{"formula": "Pt3NiGe2Si2", "sg": "Pm, No. 6", "xc": "DFT-PBE", "density of states within about 0.2 eV of the Fermi level [states/eV per atom]": 0.277}
{"formula": "Ti2Nb5", "sg": "C2/m, No. 12", "xc": "DFT-PBE", "density of states within about 0.2 eV of the Fermi level [states/eV per atom]": 1.575}